We ran PBE+D3(BJ) on trigonal tin tantalum sulfide SnTaS$_4$ (P3m1) and found that its formation energy from the elements is -0.8 eV per atom.
We ran WC on L12 NiAu$_3$ and found that its formation energy from the elements is 0.2 eV per atom.
We ran TPSS on Cu3In2AlO6 (C2/m) (remark: doubtful: it includes the strain energy of another functional's geometry) and found that its formation energy from the elements is -1.4 eV per atom.
When SrCoAl4 (Cmcm) is calculated with PBE, the formation energy from the elements is -0.3 eV per atom.
We ran PBEsol on CsKSn2I6 (P4/mmm) and found that its formation energy from the elements is -1.0 eV per atom.
When tetragonal ruthenium cobalt palladium silicide RuCoPd$_2$Si$_8$ (P4mm) is calculated with PBEsol, the formation energy from the elements is -0.4 eV per atom.
We ran PBE+U on orthorhombic bismuth manganese cobalt oxide BiMn$_2$CoO$_6$ (Cmc2$_1$) and found that its formation energy from the elements is -1.7 eV per atom.
When orthorhombic ordered Mg$_{0.75}$Zn$_{0.25}$F$_2$ (Pmmm) is calculated with PBEsol, the formation energy from the elements is -3.3 eV per atom.
We ran LDA on tetragonal WSi$_2$ and found that its formation energy from the elements is -0.4 eV per atom. In experiments on WSi2 (I4/mmm), the formation enthalpy is -22 kcal/mol, or -0.318 eV/atom (C11 tetragonal).
When Sr3NiIrO6 (R-3c) is calculated with PBE+U, the formation energy from the elements is -2.3 eV per atom.
When monoclinic ordered WS$_{0.75}$Se$_{1.25}$ (Cm) (Cm order with 50% unlike pairs) is calculated with PET-OMat-S (machine-learned potential) (remark: doubtful: it includes the strain energy of another functional's geometry), the formation energy from the elements is -0.6 eV per atom.
We ran r²SCAN on hexagonal intermetallic Zr$_5$AuSn$_3$ (P6$_3$/mcm) and found that its formation energy from the elements is -0.7 eV per atom.
When trigonal Ga$_3$AlN$_3$As (P3m1) is calculated with PET-OMAD-S (machine-learned potential), the formation energy from the elements is -0.5 eV per atom.
We ran PBE on trigonal zirconium platinum selenide Zr$_2$Pt$_3$Se$_{10}$ (P$\bar{3}$m1) (remark: doubtful: it includes the strain energy of another functional's geometry) and found that its formation energy from the elements is -0.8 eV per atom.
When cubic TlO$_4$I (F$\bar{4}$3m) is calculated with PBE (remark: doubtful), the formation energy from the elements is -0.3 eV per atom.
We ran LAK on tetragonal potassium bismuth hafnium selenide KBiHf$_2$Se$_6$ (P4/mmm) (remark: doubtful: it includes the strain energy of another functional's geometry) and found that its formation energy from the elements is -0.9 eV per atom.
When monoclinic sodium bismuth oxide NaBiO$_3$ (C2/m) is calculated with PBEsol, the formation energy from the elements is -1.2 eV per atom.
We ran LDA on Ga3PAsBi (Imm2) and found that its formation energy from the elements is -0.2 eV per atom.
We ran LDA on Sr2SiN2Cl2 (C2/m) and found that its formation energy from the elements is -1.8 eV per atom.
When BiVO4 (P-4m2) is calculated with PBE, the formation energy from the elements is -1.4 eV per atom.
When tetragonal cesium potassium lead chloride CsKPb$_2$Cl$_6$ (P4/mmm) is calculated with PET-OMat-S+D3(BJ) (machine-learned potential), the formation energy from the elements is -1.7 eV per atom.
We ran r²SCAN on orthorhombic ordered Sn$_{0.125}$Si$_{0.375}$Ge$_{0.5}$ (I2$_1$2$_1$2$_1$) and found that its formation energy from the elements is 0.0 eV per atom.
We ran SevenNet-l3i5 (machine-learned potential) on hexagonal zirconium sulfide Zr$_3$S (P6$_3$22) (remark: doubtful: it relaxed to a cell whose proportions differ from the given one's by over 8%) and found that its formation energy from the elements is -0.7 eV per atom.
When monoclinic lead carbide Pb$_3$C$_5$ (Cm) is calculated with rev-vdW-DF2, the formation energy from the elements is 1.3 eV per atom.
When WReS2Se2 (P-6m2) is calculated with MS2 (remark: doubtful: it includes the strain energy of another functional's geometry), the formation energy from the elements is -0.4 eV per atom.
When rhombohedral ordered In$_{0.75}$Ga$_{0.25}$P (R3m) is calculated with WC, the formation energy from the elements is -0.2 eV per atom.
When cubic intermetallic Li$_2$NaBi (Fm$\bar{3}$m) is calculated with PET-OMat-S (machine-learned potential), the formation energy from the elements is -0.5 eV per atom.
We ran r²SCAN on orthorhombic Hf$_3$SiO$_8$ (Immm) and found that its formation energy from the elements is -3.5 eV per atom.
We ran r²SCAN on rhombohedral NbMoCSi (R3m) and found that its formation energy from the elements is -0.2 eV per atom.
We ran PBEsol on hexagonal intermetallic Ag$_2$In (P6$_3$/mmc) and found that its formation energy from the elements is 0.0 eV per atom.
When rhombohedral ordered Cd$_{0.25}$Zn$_{0.75}$Se (R3m) is calculated with PBE, the formation energy from the elements is -0.7 eV per atom.
We ran LDA on CuPt-ordered In$_{0.5}$Ga$_{0.5}$Sb (remark: doubtful: it includes the strain energy of another functional's geometry) and found that its formation energy from the elements is -0.1 eV per atom.